Calculated properties

the zirconium vanadium nitride ZrVN (P4/nmm) was studied in DFT-PBE, where its volume equals 12.9 Å³ per atom.